The band of the antisymmetric C-H stretch of CH2 bonded to C and Mo (one mode per cell) at the reacting site after the step O-MoCl4* + BEt3 → O-MoEtCl3* + BEt2Cl (earlier: MoCl5 binds at O-H and loses Cl as HCl) on α-cristobalite SiO2(101) with 4.9 single silanols per nm² (1.6 nm² cell) was studied in rev-vdW-DF2 (remark: the product may have lower forms), where its mean internuclear distance r of the bonds taking part in the stretch equals 1.097 Å.